{"compound": "rhombohedral intermetallic Ca2Pt3Cu", "space_group": "R-3m", "system": "neutral V_Ca defect, cell size N_atoms = 24", "method": "PBEsol", "density of states within about 0.4 eV of the Fermi level [states/eV per atom]": 0.489}
{"compound": "magnetite (Fe3O4)", "space_group": "Fd-3m", "system": "Cl substituting for Fe (4-fold site), 1 in 12", "method": "HSE06", "remark": "doubtful: it includes the strain energy of another functional's geometry", "substitution energy [eV]": 4.55}
{"compound": "trigonal intermetallic Zr2Ni4ZnAl", "space_group": "P-3m1", "system": "(11-20) slab, d_slab = 10.1 Å", "method": "r²SCAN-L", "remark": "doubtful: it includes the strain energy of another functional's geometry", "surface energy [J/m²]": 1.90}
{"compound": "rhombohedral Fe2Co2Ge (iron cobalt germanide)", "space_group": "R-3m", "system": "(0001) slab, d_slab = 8.2 Å", "method": "PBEsol", "magnetic moment [μB per atom]": 1.55}
{"compound": "LaRhCuZn", "space_group": "R3m", "method": "r²SCAN+SOC", "density of states within about 0.2 eV of the Fermi level [states/eV per atom]": 0.478, "mean Fermi velocity [10⁵ m/s]": 4.374}
{"compound": "orthorhombic intermetallic La2AgCu", "space_group": "Pmn21", "system": "(100) slab, d_slab = 7.0 Å", "method": "HISS+SOC", "calculated band gap [eV]": 0.00}
{"compound": "tetragonal Na2NiH4 (sodium nickel hydride)", "space_group": "I4/mmm", "method": "HSE06", "density of states within about 0.4 eV of the Fermi level [states/eV per atom]": 0.124}
{"compound": "tetragonal MgCoGe (magnesium cobalt germanide)", "space_group": "P4/nmm", "system": "(100) slab, d_slab = 13.4 Å", "method": "HSE06", "density of states within about 0.2 eV of the Fermi level [states/eV per atom]": 0.481}
{"compound": "hexagonal intermetallic HfZrAl", "space_group": "P63/mmc", "method": "PBEsol", "formation energy [eV per atom]": -0.32}
{"compound": "rhombohedral Ga2InBAs4", "space_group": "R3m", "system": "Hg_In defect, 1/4 substitution", "method": "PBEsol", "density of states within about 0.4 eV of the Fermi level [states/eV per atom]": 0.096}
{"compound": "monoclinic NpBaP2O8", "space_group": "C2/c", "system": "neutral V_Np defect, 48-atom supercell, referenced to the pure elements", "method": "MACE-MPA-0 (machine-learned potential)", "formation energy [eV]": 9.56}
{"compound": "tetragonal BaFeCoP2 (barium iron cobalt phosphide)", "space_group": "I-4m2", "system": "(100) slab, d_slab = 7.4 Å", "method": "r2SCAN", "remark": "doubtful", "surface energy [J/m²]": 1.23}
{"compound": "tetragonal BaSrBiF2 (barium strontium bismuth fluoride)", "space_group": "I4mm", "system": "neutral V_Ba defect, 25-atom supercell, referenced to the pure elements", "method": "PBEsol", "formation energy [eV]": 3.65}
{"compound": "FrRbSb3", "space_group": "Fmmm", "system": "Sn substituting for Sb (site 1 of 2), 1 in 18", "method": "HSE06", "calculated widest gap near the Fermi level [eV]": 0.347, "calculated gap between filled and empty levels [eV]": 0.163, "net spin moment of the cell [μB]": 1, "largest spin moment on one atom [μB]": 0.161}
{"compound": "monoclinic Au3Sn2Sb2 (gold tin antimonide)", "space_group": "C2/m", "system": "Ag_Au defect (7-fold site), 1/12 substitution", "method": "MS1", "density of states within about 0.4 eV of the Fermi level [states/eV per atom]": 0.412}
{"compound": "Sr-åkermanite (strontium magnesium disilicate)", "space_group": "P-421m", "system": "Rb_Sr defect, 1/8 substitution", "method": "PBEsol", "net spin moment of the cell [μB]": 1, "largest spin moment on one atom [μB]": 0.078}
{"compound": "α-yttrium fluorosulfide", "system": "Te_S defect, 1/8 substitution", "method": "MACE-MPA-0+D3(BJ) (machine-learned potential)", "substitution energy [eV]": 2.48}
{"compound": "rhombohedral intermetallic Sn3CuAg2", "space_group": "R-3c", "method": "PBEsol", "formation energy [eV per atom]": 0.00}
{"compound": "trigonal Li2BaCaP2 (lithium barium calcium phosphide)", "space_group": "P-3m1", "system": "(11-20) slab, d_slab = 6.6 Å", "method": "LDA", "remark": "doubtful: it includes the strain energy of another functional's geometry", "surface energy [J/m²]": 0.99}
{"compound": "Ti8C4NO3", "space_group": "R-3m", "system": "Si substituting for C (site 1 of 2), 6.25% Si", "method": "r2SCAN", "lattice constant a [Å]": 6.097, "lattice constant c [Å]": 15.12, "mean distance from the doped site to its 6 nearest neighbours [Å]": 2.326, "change in volume per atom [%]": 2.151}
{"compound": "orthorhombic Hf2TaNbGe2 (hafnium tantalum niobium germanide)", "space_group": "Immm", "system": "(100) slab, d_slab = 3.8 Å", "method": "HSE06", "work function [eV]": 3.89}
{"compound": "tetragonal intermetallic CaMgGa2Al", "space_group": "I-4m2", "system": "(100) slab, d_slab = 10.6 Å", "method": "MS0", "density of states within about 0.2 eV of the Fermi level [states/eV per atom]": 0.377}
{"compound": "rhombohedral V2CS", "space_group": "R-3m", "method": "WC+SOC", "density of states within about 0.4 eV of the Fermi level [states/eV per atom]": 0.704}
{"compound": "orthorhombic ordered Mg0.5Zn0.5O", "space_group": "C222", "system": "neutral V_Mg defect (site 2 of 2), 24-atom supercell, referenced to the pure elements", "method": "HSE06", "formation energy [eV]": 8.71}